Computed values

Task: estimate the r2SCAN+rVV10 result for a (021)-oriented surface of RbSbS<sub>3</sub> in P2<sub>1</sub>, no. 4.
Answer: surface energy 0.30 J/m^2

Q: What does DFT (r2SCAN) give for the (11-1) surface of TeSO4 in Cc (remark: may be polar)?
A: The surface energy is 0.54 J/m^2.

Q: What does r2SCAN+rVV10 give for a (230)-oriented surface of MgCd<sub>3</sub>Se<sub>4</sub> in Pmn2<sub>1</sub>, no. 31?
A: The surface energy is 0.48 J/m^2.

Q: What does DFT (r2SCAN) give for a (001)-oriented surface of Rb<sub>3</sub>Ca<sub>2</sub>F<sub>7</sub> in P4<sub>2</sub>/mnm, no. 136?
A: The surface energy is 0.23 J/m^2.

Task: estimate the DFT (r2SCAN) result for a (110)-oriented surface of Co<sub>4</sub>Ni<sub>5</sub> in I4/mmm, no. 139.
Answer: surface energy 2.52 J/m^2

Task: estimate the r2SCAN+rVV10 result for a (001)-oriented surface of Cd<sub>2</sub>Ge<sub>2</sub>SbP<sub>3</sub> in C2, no. 5 (remark: may be polar).
Answer: surface energy 0.80 J/m^2

Q: What does DFT (r2SCAN) give for the (100) surface of TaTe4 in P4/mcc?
A: The surface energy is 0.11 J/m^2.

Q: What does DFT (r2SCAN) give for a (20-25)-oriented surface of MnBe<sub>2</sub>Si in R3m, no. 160?
A: The surface energy is 1.47 J/m^2.

Q: What does DFT (r2SCAN) give for the (021) surface of Pd4B in C2/c?
A: The surface energy is 1.55 J/m^2.

Q: What does r2SCAN+rVV10 give for a (100)-oriented surface of SrZrO<sub>3</sub> in Cmcm, no. 63?
A: The surface energy is 1.43 J/m^2.

Q: What does DFT (r2SCAN) give for the (001) surface of Sc4In2O in I4/mmm?
A: The surface energy is 0.77 J/m^2.

Q: What does r2SCAN+rVV10 give for a (100)-oriented surface of Sc<sub>5</sub>Ru in C2/m, no. 12?
A: The surface energy is 1.24 J/m^2.

Q: What does DFT (r2SCAN) give for a (1-11)-oriented surface of FePd<sub>15</sub>Se<sub>32</sub> in P-1, no. 2?
A: The surface energy is 0.61 J/m^2.

Task: estimate the r2SCAN+rVV10 result for a (211)-oriented surface of Al<sub>2</sub>BiSb in I-42d, no. 122.
Answer: surface energy 0.73 J/m^2

Q: What does DFT (r2SCAN) give for a (0001)-oriented surface of MnNi<sub>4</sub>Al<sub>3</sub> in R-3m, no. 166?
A: The surface energy is 2.10 J/m^2.

Task: estimate the DFT (r2SCAN) result for a (103)-oriented surface of YFe<sub>2</sub>B<sub>2</sub> in I4/mmm, no. 139.
Answer: surface energy 2.00 J/m^2

Q: What does r2SCAN+U give for a (110)-oriented surface of Ca<sub>3</sub>Ni<sub>4</sub>V(SO<sub>4</sub>)<sub>8</sub> in C2/m, no. 12?
A: The surface energy is 0.64 J/m^2.

Task: estimate the DFT (r2SCAN) result for a (10-11)-oriented surface of ErAuGe in P6<sub>3</sub>mc, no. 186.
Answer: surface energy 1.37 J/m^2

Q: What does DFT (r2SCAN) give for a (112)-oriented surface of AgVN<sub>2</sub> in I-42d, no. 122?
A: The surface energy is 1.62 J/m^2.

Q: What does r2SCAN+rVV10 give for a (102)-oriented surface of Ta<sub>5</sub>W<sub>3</sub> in P4/mmm, no. 123?
A: The surface energy is 3.55 J/m^2.

Q: What does DFT (r2SCAN) give for a (010)-oriented surface of Cu<sub>2</sub>CdGeSe<sub>3</sub>S in Cm, no. 8?
A: The surface energy is 0.49 J/m^2.

Q: What does DFT (r2SCAN) give for a (100)-oriented surface of Lu<sub>17</sub>Al<sub>6</sub>CrO<sub>36</sub> in P1, no. 1 (remark: may be polar)?
A: The surface energy is 1.75 J/m^2.

Q: What does DFT (r2SCAN) give for a (110)-oriented surface of β-NaFeO2-type MgSnN<sub>2</sub> (remark: may be polar)?
A: The surface energy is 1.84 J/m^2.

Q: What does DFT (r2SCAN) give for a (130)-oriented surface of YHg<sub>8</sub>Cd<sub>7</sub>O<sub>16</sub> in C2/m, no. 12?
A: The surface energy is 0.50 J/m^2.

Q: What does r2SCAN+rVV10 give for a (11-2)-oriented surface of Li<sub>2</sub>Pb<sub>2</sub>S<sub>3</sub> in C2/m, no. 12?
A: The surface energy is 0.46 J/m^2.

Task: estimate the DFT (r2SCAN) result for a (110)-oriented surface of FeRh<sub>6</sub>B<sub>3</sub> in Cm, no. 8.
Answer: surface energy 2.10 J/m^2

Q: What does DFT (r2SCAN) give for the (100) surface of MgPd2Ag in I4/mmm?
A: The surface energy is 1.32 J/m^2.

Task: estimate the DFT (PBEsol) result for a (111)-oriented surface of YSn<sub>2</sub> in Cmcm, no. 63.
Answer: surface energy 0.98 J/m^2

Task: estimate the DFT (r2SCAN) result for a (011)-oriented surface of Ca<sub>2</sub>Au<sub>5</sub>Zn<sub>5</sub> in Pmmm, no. 47.
Answer: surface energy 0.95 J/m^2

Task: estimate the DFT (r2SCAN) result for a (110)-oriented surface of Hg<sub>27</sub>NS<sub>26</sub> in F-43m, no. 216.
Answer: surface energy 0.25 J/m^2

Q: What does DFT (r2SCAN) give for a (112)-oriented surface of CaPtSi<sub>3</sub> in I4mm, no. 107?
A: The surface energy is 1.08 J/m^2.

Q: What does DFT (PBEsol) give for a (10-10)-oriented surface of Ti<sub>6</sub>ZnSn in P-6m2, no. 187?
A: The surface energy is 1.89 J/m^2.